PBE force theorem gives CuNi₃Mn₄As₄ (space group P4̄3m) (transition: Curie) a force-theorem Weiss temperature of 772 K, a width of the magnon spectrum from force-theorem calculations of 113 meV and a spin-wave stiffness D from the magnetic force theorem of 331 meV Å².